{"compound": "cubic BAs (boron arsenide)", "space_group": "F-43m", "system": "Cd substituting for B at the B core of a 30° Shockley partial, Burgers vector 1/6⟨112⟩, line along ⟨110⟩, glide plane (111), core structure: glide set, with its core atoms paired along the line, one defect per 13.5 Å of line", "method": "DFT-r2SCAN", "Cd nearest-neighbour distance at the dislocation core (q = -1) [Å]": 2.42, "Löwdin atomic charge of Cd at the dislocation core (defect charge state -1) [e]": 1.32, "lowest-energy site to core center distance (q = -1) [Å]": 2.9, "excess Voronoi volume of its most stable site in the clean dislocation core, for charge state -1 [%]": 6.6}
{"compound": "hexagonal AlN (aluminum nitride)", "space_group": "P6_3mc", "system": "substitutional Cd on the Al site at a mixed-type threading dislocation with b = a + c, 1/3⟨11-23⟩ dislocation on (1-100), line parallel to [0001], energetically preferred core among those found, defect–defect distance along the line 10.0 Å", "method": "DFT-r2SCAN", "nearest-neighbour distance of Cd in the bulk, charge state -1 [Å]": 2.17, "net charge on the cadmium atom from Löwdin population analysis, for the bulk defect with total charge -1 [e]": 1.56}